Calculated properties

Q: What does PBE0-D3(BJ)//ωB97M-V give for the gas-phase reaction Zr(OiPr)4 → ZrH(OiPr)3 + Me2CO (remark: not checked against measurements; the saddle lies below the separated products)?
A: The one-step enthalpy of the transition state relative to the reactants at 298 K is 185.3 kJ/mol.

Task: estimate the r2SCAN with semicore states result for an O atom (bonded to 3 In and 1 Zn at 1.97 to 2.30 Å) in amorphous oxide with a metal composition of In:Ga:Zn = 1:1:2 (pristine, quenched model 2) (remark: such values missed their lab check; a learned potential made the glass).
Answer: ¹⁷O C_Q 2.87 MHz